Computed values

Sr(N3)2 (I4/mcm); r²SCAN, of the electrons alone, at long wavelengths; optical refractive index 1.639; birefringence magnitude 0.475
BaMg2Se3 (Cmc21); r²SCAN, of the electrons alone, at long wavelengths; optical refractive index 2.051; birefringence magnitude 0.018
scheelite-type VSmO4; r²SCAN, of the electrons alone, at long wavelengths; optical refractive index 2.135; birefringence magnitude 0.087
AlCsO2 (Immm); r²SCAN, of the electrons alone, at long wavelengths; optical refractive index 1.603; birefringence magnitude 0.024
SnRb2F6 (P-3m1); r²SCAN, of the electrons alone, at long wavelengths; optical refractive index 1.449; birefringence magnitude 0.015
LuAgTe2 (P3m1); r²SCAN, of the electrons alone; optical refractive index 2.931; birefringence magnitude 0.068
SnTiO4 (Pnc2); r²SCAN, of the electrons alone, at long wavelengths; optical refractive index 2.252; birefringence magnitude 0.125
NaK2BF6 (Fm-3m); r²SCAN, of the electrons alone, at long wavelengths; optical refractive index 1.438; birefringence magnitude 0.000
ScRa2SbO6 (Fm-3m); r²SCAN, of the electrons alone, at long wavelengths; optical refractive index 2.075; birefringence magnitude 0.000
BaTeO3 (R3m); r²SCAN, of the electrons alone, at long wavelengths; optical refractive index 2.113; birefringence magnitude 0.115
Li4H3F (P3m1); r²SCAN, of the electrons alone, at long wavelengths; optical refractive index 1.627; birefringence magnitude 0.014
AlSr2HO3 (I4mm); r²SCAN, of the electrons alone, at long wavelengths; optical refractive index 1.880; birefringence magnitude 0.022
BiAgSr2S4 (Cmmm); r²SCAN, of the electrons alone; optical refractive index 2.853; birefringence magnitude 0.229
Sr3In2P4 (Pnnm); r²SCAN, of the electrons alone, at long wavelengths; optical refractive index 2.900; birefringence magnitude 0.187
Sr2CO3F2 (Cm); r²SCAN, of the electrons alone, at long wavelengths; optical refractive index 1.554; birefringence magnitude 0.090
SrCuSF (Cmme); r²SCAN, of the electrons alone; optical refractive index 2.180; birefringence magnitude 0.394